DFT results

## ordered K₀.₅Na₀.₅F(112̄0) surface (R3̄m, no. 166), 5.2-Å-thick slab
SevenNet-l3i5 (machine-learned potential) results
E_surf: 0.46 J m⁻²

## Mo-Rh compound MoRh (P6̄m2, no. 187), (112̄0) facet, 8.2-Å-thick slab
PET-OMat-S (machine-learned potential) results
E_surf: 2.52 J m⁻²

## B2 iron monoaluminide(110) surface, 8.1-Å-thick slab
DFT-PBEsol results
remark: doubtful: it includes the strain energy of another functional's geometry
E_surf: 2.30 J m⁻²

## PdNi2 (P-3m1), (11-20) surface, 5.2 Å film
PET-OMat-S (machine-learned potential) results
E_surf: 1.90 J m⁻²

## Co (Fm-3m), (110) surface, 15.0 Å film
CHGNet 0.3.0 (machine-learned potential) results
E_surf: 1.70 J m⁻²
measured: Co (Fm-3m): mean surface energy = 1.95 J/m² (solid-vapour, near melting point)

## Co-Ni-Cu compound CoNiCu (I4mm, no. 107), (110) facet, 5.3-Å-thick slab
PET-OMat-S (machine-learned potential) results
E_surf: 2.23 J m⁻²

## Ta-W compound TaW₃ (Cmmm, no. 65), (010) facet, 6.8-Å-thick slab
vdW-DF-C09 results
remark: doubtful: it includes the strain energy of another functional's geometry
E_surf: 3.79 J m⁻²

## marcasite FeTe2 (Pnnm), (001) surface, 5.8 Å film
SevenNet-l3i5 (machine-learned potential) results
E_surf: 0.57 J m⁻²